CaMoO₄ (calcium molybdate) (space group P4/nbm) by SCAN+rVV10 -> electron effective mass m* 1.65 m0
YIr₆Ge₃Si (space group P-6m2) by r2SCAN -> unit-cell parameter a 7.116 angstrom, unit-cell edge length c 3.853 angstrom
Cd₂OS (space group P3m1), V(Cd)⁰ (next to 1 O), 36 atoms per supercell by HISS -> maximum spin magnetic moment on a single atom 0.461 Bohr magnetons
Ti₃W (space group Cmcm), W(Ti)⁰ (14-fold site), 32 atoms per supercell by PBEsol -> N(E) within ~0.4 eV of EF 1.498 states/eV per atom
Rb₂KOCl (space group Cmcm), Liᵢ⁰, 30-atom cell, μi = μi(pure element) by PBEsol -> E_form 0.22 eV
RhNiCuGa, thin (110)-oriented layer, approximately 8 Å thick, with Au on the outermost Cu sites by r2SCAN (remark: doubtful) -> N(E) within ~0.2 eV of EF 0.643 states/eV per atom
FeB-type titanium monosilicide, (110)-oriented surface, 7.9 Å thick film by r2SCAN -> N(E) within ~0.2 eV of EF 0.592 states/eV per atom
ScCu₃Ga₂ (space group P6₃/mmc), (10-10)-oriented surface, 3.6 Å thick film by HISS (remark: doubtful: it includes the strain energy of another functional's geometry) -> specific surface energy 1.46 J m-2